Computed values

[hybrid DFT (HSE06)] C on Si's site near the interface of nitrided SiO2 on 4H-SiC(11-20), 3.7 Å into the 4H-SiC from interface 2, at a site bonded to 4 C (remark: one site in one model; one charge is only metastable; this method missed its lab check): (+1/0) charge transition level above the VBM of 4H-SiC = -0.08 eV, +1/0 transition level below the CBM of 4H-SiC = 3.22 eV, (+1/0) charge transition level above the a-SiO2 VBM = 2.51 eV, trap level (+1/0) below EC of a-SiO2 = 4.96 eV, (0/-1) charge transition level above the VBM of 4H-SiC = 3.31 eV, 0/-1 transition level below the CBM of 4H-SiC = -0.18 eV